Simulation summary

Task: estimate the DFT-r2SCAN result for crystalline Be on amorphous Al2O3 (remark: a learned potential made the glass; this method failed its lab check).
Answer: effective workfunction Φ_eff 4.438 eV

Task: estimate the r2SCAN+rVV10 with HSE06 band edges result for Pnma Tl2BeF4(001) on Amm2 BaTiO3(010).
Answer: VBO (film − the substrate) -0.47 eV and CBO (film − the substrate) 1.08 eV